ωB97X-D3(BJ) predicts that the abstraction WOF₄(g) + GeH₃(g) → WOF₃(g) + GeH₃F(g) has a newly formed Ge–F bond distance in product 2 of 1.75 Å, a Ge–F Mayer bond order in the second product (new bond) of 0.92 and a partial atomic charge of germanium in the second product (Hirshfeld method) of 0.41 e.